Calculated properties

The (112̄0) surface plane of SnSi₃C (space group R3m) (5.5 Å film) was studied in optPBE-vdW (remark: doubtful: it includes the strain energy of another functional's geometry), where its surface energy equals 0.90 J/m2. The (111) surface plane of TaH₂ (space group Fm3̄m) (20.8 Å film) was studied in LDA, where its surface energy equals 1.36 J/m2. Within HSE12, the (110) surface plane of AgTi₂Zr₃ (space group P4/mmm) (10.8 Å film) (remark: doubtful: it includes the strain energy of another functional's geometry) is found to have a surface energy of 1.66 J/m2. The (11-20) surface of KPF6 (space group R-3) (11.0 Å film) was studied in HSE06 (remark: doubtful), where its surface energy equals 0.08 J/m2. The (101) surface plane of Ti₃Sb (space group I4/mcm) (7.0 Å film) was studied in PET-OMAD-S (machine-learned potential), where its surface energy equals 1.59 J/m2. Within HSE06, the (010) surface plane of AlIrLa (space group Pnma) (6.4 Å film) (remark: doubtful: it includes the strain energy of another functional's geometry) is found to have a surface energy of 1.23 J/m2. The (101) surface plane of Nb₄TiGe₃ (space group I4/mcm) (9.0 Å film) was studied in HSE06 (remark: doubtful: it includes the strain energy of another functional's geometry), where its surface energy equals 1.99 J/m2. The (112̄0) surface plane of Ta₂SrO₆ (space group P3̄1m) (5.3 Å film) was studied in HSE06, where its surface energy equals 0.74 J/m2. Within MACE-MPA-0 (machine-learned potential), the (010) surface plane of Cr₂FeS₄ (space group C2/m) (6.2 Å film) is found to have a surface energy of 0.53 J/m2. Within PET-MAD-S 1.6 (machine-learned potential), the (110) surface plane of Ag₂Ca₃Ba₂ (space group C2/m) (4.2 Å film) is found to have a surface energy of 0.54 J/m2. Within HISS, the (100) surface plane of Al₂PdFe₂B₂ (space group Cmmm) (4.3 Å film) (remark: doubtful: it includes the strain energy of another functional's geometry) is found to have a surface energy of 2.46 J/m2. The (100) surface plane of IrLaCa₂ (space group Pnma) (3.8 Å film) was studied in r²SCAN, where its surface energy equals 0.66 J/m2. The (100) surface plane of CuCs₂BrCl₆ (space group I4/mmm) (7.5 Å film) was studied in SG4 (remark: doubtful: it includes the strain energy of another functional's geometry), where its surface energy equals 0.07 J/m2. The (010) surface plane of orthorhombic BeSiN₂ (5.7 Å film) was studied in rSCAN (remark: doubtful: it includes the strain energy of another functional's geometry), where its surface energy equals 2.45 J/m2. Within LDA, the (100) surface of ScNiAlN (space group P4/nmm) (9.9 Å film) (remark: doubtful: it includes the strain energy of another functional's geometry) is found to have a surface energy of 1.96 J/m2. Within HSE12s, the (100) surface of Ni3Al (space group Pmmn) (8.1 Å film) (remark: doubtful: it includes the strain energy of another functional's geometry) is found to have a surface energy of 1.93 J/m2. Within PBEsol, the (11-20) surface of Na4HgP2 (space group R-3m) (5.0 Å film) is found to have a surface energy of 0.35 J/m2. The (11-20) surface of LaYPS (space group R3m) (6.1 Å film) was studied in MACE-MPA-0 (machine-learned potential), where its surface energy equals 1.16 J/m2. Within r²SCAN+SOC, the (001) surface plane of PaCs₂F₇ (space group C2/c) (10.4 Å film) (remark: doubtful: it includes the strain energy of another functional's geometry) is found to have a surface energy of 0.20 J/m2. Within PET-OMat-S (machine-learned potential), the (100) surface plane of PdRhFe (space group P4/nmm) (5.4 Å film) (remark: doubtful: the cells may differ in a second way, such as a distortion that only some of them made, so their differences needn't come from the stated change) is found to have a surface energy of 1.94 J/m2. The (101) surface plane of Ga₂MoNb₂ (space group P4/mbm) (10.9 Å film) was studied in optB88-vdW (remark: doubtful: it includes the strain energy of another functional's geometry), where its surface energy equals 2.32 J/m2. Within PBEsol, the (100) surface of Sr2Ir2Sn (space group C2/c) (9.9 Å film) is found to have a surface energy of 1.35 J/m2. The (010) surface plane of Cu₅Pd₆Ge (space group Cmmm) (6.3 Å film) was studied in BEEF-vdW (remark: doubtful: it includes the strain energy of another functional's geometry), where its surface energy equals 1.36 J/m2. The (100) surface of SrLaCo (space group Cmcm) (3.9 Å film) was studied in PBEsol (remark: doubtful: a label or description may not fit the structure that was computed), where its surface energy equals 0.66 J/m2.